DFT results

At the r²SCAN level, Ba$_{3}$Al$_{3}$Si$_{2}$ [No. 63] shows a mean Bader basin volume V$_{Bader}$ of Ba of 30.3 Å3, a mean Bader basin volume V$_{Bader}$ of Al of 24.0 Å3 and a mean Bader basin volume V$_{Bader}$ of Si of 38.1 Å3.
According to r2SCAN shifted to the HSE06 gap, Cd$_{3}$(PO$_{4}$)$_{2}$ [No. 14] has a static refractive index n(0) of 1.71, an electronic contribution to the dielectric constant of 2.93, an index of refraction at 589 nm of 1.73, a birefringence Δn at long wavelengths of 0.029, a birefringence at 589 nm of 0.030 and an Abbe value of 55.
According to r²SCAN, TlMnFeS$_{3}$ [No. 2] has a minimum Fe–S interatomic distance of 2.25 Å, a minimum Mn–S interatomic distance of 2.41 Å and a minimum Tl–S interatomic distance of 3.06 Å.
At the HSE level, KIr$_{2}$GeP [No. 107] shows a calculated energy gap including spin-orbit interaction of 0.00 eV.
According to r²SCAN, Zr$_{3}$PdZn$_{3}$ [No. 44] has a cell volume per atom of 18 A^3/atom.
At the r2SCAN+rVV10 level, C$_{3}$H$_{2}$K$_{2}$O$_{5}$ [No. 14] shows a second-order elastic constant C$_{44}$ of 9.0 GPa, a second-order elastic constant C$_{55}$ of 13.9 GPa, a second-order elastic constant C$_{66}$ of 15.0 GPa, a second-order elastic constant C$_{15}$ of 4.4 GPa, a second-order elastic constant C$_{25}$ of -1.2 GPa and a second-order elastic constant C$_{35}$ of 2.1 GPa.
According to r²SCAN, SrZn$_{3}$Ge$_{2}$ [No. 12] has a 3d orbital population per Zn atom (occupied states) of 10, a band center ε_3d − E$_{F}$ of occupied Zn states of -7.99 eV, a 4s orbital population per Ge atom (occupied states) of 1.7, a band center ε_4s − E$_{F}$ of occupied Ge states of -8.94 eV, a 4p orbital population per Ge atom (occupied states) of 4.0 and a band center ε_4p − E$_{F}$ of occupied Ge states of -3.16 eV.
At the r²SCAN level, tetragonal YOF [No. 129] shows a mean Bader basin volume V$_{Bader}$ of Y of 12.3 Å3, a mean Bader basin volume V$_{Bader}$ of O of 13.9 Å3 and a mean Bader basin volume V$_{Bader}$ of F of 13.8 Å3.
According to r²SCAN, KAl$_{5}$S$_{8}$ [No. 12] has a valence-band separation E$_{v1}$ − E$_{v2}$ of 0.00 eV.
According to r²SCAN, Hf$_{2}$Nb$_{4}$Al$_{3}$C$_{3}$ [No. 15] has an average net Bader charge per Hf atom of 1.56 e, an average net Bader charge per Nb atom of 1.07 e, an average net Bader charge per Al atom of -0.50 e and an average net Bader charge per C atom of -1.95 e.
According to r2SCAN shifted to the HSE06 gap, Ca$_{4}$Ru$_{2}$O$_{9}$ [No. 14] has a calculated absorption threshold measured from the band-gap energy of 0.16 eV, a lowest photon energy with direct absorption coefficient α$_{dir}$ ≥ 10 μm⁻¹ of 2.90 eV, a direct optical absorption coefficient α at λ = 589 nm of 0.00 per μm and a maximum theoretical PV efficiency for a 0.5-micrometer-thick absorber (direct absorption only) of 8.4 %.
According to r²SCAN, NaLiPtO$_{3}$ [No. 11] has a conduction-band density-of-states effective mass of 5.2 m0, a conduction band effective density of states N$_{c}$ at 300 K of 3e+20 cm^-3, an energy separation between the two lowest conduction bands of 0.13 eV, an effective mass of holes of 4.9 m0, an effective hole mass for density of states calculations of 6.7 m0 and an effective density of states for holes at T = 300 K of 4.4e+20 cm^-3.
At the r²SCAN level, V2CoPd [P4/mmm] shows a G of 81.7 GPa, an E of 212 GPa, a Poisson coefficient of 0.30, a theoretical density of 8.57 g/cm3, a modulus of hydrostatic compression of 170 GPa and a universal anisotropy index (5G_V/G$_{R}$ + K$_{V}$/K$_{R}$ − 6) of 1.2.
At the r²SCAN level, PtInF$_{7}$ [No. 14] shows an energy above the ground-state hull of 0.0 meV/atom, a cohesive energy of 3.65 eV/atom, a theoretical density of 6.41 g/cm3 and a formation enthalpy with spin-orbit coupling of -2.085 eV/atom.
According to HSE, PdTaF6 [C2/m] has a calculated minimum direct band gap of 3.45 eV.
At the r²SCAN level, MgRu$_{4}$Sn$_{3}$ [No. 139] shows a B$_{0}$ of 184 GPa.
At the r2SCAN+U+rVV10 level, Cs$_{3}$SrMn$_{2}$Br$_{9}$ [No. 164] shows an energy above the ground-state hull of 29 meV/atom and a theoretical density of 4.28 g/cm3.
At the r²SCAN level, ordered Mg$_{0.75}$Zn$_{0.25}$Ag [No. 139] shows a plasma energy of 8.22 eV, a Fermi velocity v$_{F}$ (rms) of 13.2 ×10⁵ m/s, a ρλ of 9.78 ×10⁻¹⁶ Ω m², a minimum unscreened plasma frequency of 8.03 eV, a largest principal plasma frequency of 8.32 eV and a ρ × λ (best axis) of 9.53 ×10⁻¹⁶ Ω m².
At the r2SCAN+rVV10 level, C$_{6}$H$_{8}$ClNO$_{2}$ [No. 14] shows an average net Bader charge per C atom of 0.36 e, an average net Bader charge per H atom of 0.29 e, an average net Bader charge per O atom of -1.19 e, an average net Bader charge per N atom of -1.36 e and an average net Bader charge per Cl atom of -0.75 e.
At the r²SCAN level, Y$_{6}$Sc$_{2}$Zn [No. 136] shows a largest on-site spin moment (sphere-integrated) of 0.52 μ_B, an average spin splitting in the highest 1 eV of occupied states of 0.022 eV, an average spin splitting within 1 eV above the conduction band minimum of 0.026 eV and a ΔE (lowest non-altermagnetic order minus lowest altermagnetic order) of 15 meV per magnetic atom.
According to r²SCAN, Hf4CuGaC2 [P-6m2] has a mean Bader basin volume V$_{Bader}$ of Hf of 13.5 Å3, a mean Bader basin volume V$_{Bader}$ of Cu of 20.8 Å3, a mean Bader basin volume V$_{Bader}$ of Ga of 23.6 Å3 and a mean Bader basin volume V$_{Bader}$ of C of 13.8 Å3.
At the r2SCAN+rVV10 level, ordered Cs$_{0.5}$K$_{0.5}$Po$_{2}$ [No. 123] shows a ΔE$_{f}$ of -0.6 eV/atom.
At the r²SCAN level, Na3Mg2SbS6 [C2/m] shows a conduction-band density-of-states effective mass of 1.8 m0, a conduction band effective density of states N$_{c}$ at 300 K of 5.9e+19 cm^-3, an energy separation between the two lowest conduction bands of 2.83 eV, an effective mass of holes of 1.3 m0, an effective hole mass for density of states calculations of 5.9 m0 and an effective density of states for holes at T = 300 K of 3.6e+20 cm^-3.
According to r²SCAN, Na$_{6}$TeO$_{6}$ [No. 148] has an average net Bader charge per Na atom of 0.86 e, an average net Bader charge per Te atom of 3.29 e and an average net Bader charge per O atom of -1.41 e.